Calculated properties

crystal  space group  theory  formation enthalpy [eV/atom]  lab value
Sr3Mg3Te2O12  Ia-3d  r2SCAN+rVV10  -2.52  -
InCl (indium(I) chloride)  F4̄3m  r2SCAN+rVV10  -0.75  InCl (P213): formation enthalpy -186.3 kJ/mol, or -0.9654 eV/atom (298 K)
CaBePO₅H  P2₁/c  r²SCAN  -2.71  -
L12 IrMn₃  -  r²SCAN  -0.36  -
VCr₂O₅  Cmcm  r²SCAN  -2.46  -
Ga₈CuLi₇S₁₆  P4̄  r2SCAN+rVV10  -1.13  -
CdCl2-type nickel iodide  -  r²SCAN  -0.34  formation enthalpy -86 kJ/mol (298 K)
Al₃Fe₂  I4/mmm  r²SCAN  -0.20  -
ScOF (scandium oxyfluoride)  P4₂/m  r2SCAN+rVV10  -4.06  -
CsLa8Au2Ge2As5Te2  R-3m  r2SCAN+rVV10  -1.54  -
Sc₃Ba₄O₈  I4/mmm  r²SCAN  -3.23  -
Rh (rhodium)  R3m  r²SCAN  0.09  -
MoNb₂B₆  P6/mmm  r²SCAN  -0.60  -
Al₂Ca₃Na₂F₁₄  I2₁3  r²SCAN  -3.89  -
TiNb3Se6  P6322  r2SCAN+rVV10  -1.18  -
HfAsSe  P4/nmm  r2SCAN+rVV10  -1.07  -
CuCoAl2O6  R3  r2SCAN+U  -2.08  -
Pt₁₄La₅B₆  P4/mmm  r²SCAN  -0.82  -
AlB₄C₆N₂  Amm2  r²SCAN  -0.30  -
CrYb₂O₆  C2/c  r²SCAN  -2.73  -
GaZn₂Li₄SbS₈  C2  r2SCAN+rVV10  -1.00  -
Ga38AsN37  P3  r²SCAN  -0.61  -
Cd3SiO5  P42/mcm  r²SCAN  -1.78  -
BaSrZrWO4N2  Cc  r2SCAN+rVV10  -2.56  -
W₄V₂O₁₇  C2/m  r²SCAN  -2.33  -
NiCr₂O₄ (nickel chromite)  Imma  r2SCAN+U  -2.03  NiCr2O4 (phase not stated): formation enthalpy -1374.1 kJ/mol (298 K)
MgLi₆Te₄  P4̄m2  r²SCAN  -1.15  -
Cd₂Si₂SbAs₃  Pc  r2SCAN+rVV10  -0.11  -
Rb₂As₂P  Fmmm  r2SCAN+rVV10  -0.53  -
Th2InSb  Fm-3m  r2SCAN+rVV10  -0.48  -
Al₆ScBC₆  R3̄m  r²SCAN  -0.35  -
Li₂IrO₃ (lithium iridate)  P2₁/m  r²SCAN  -1.55  -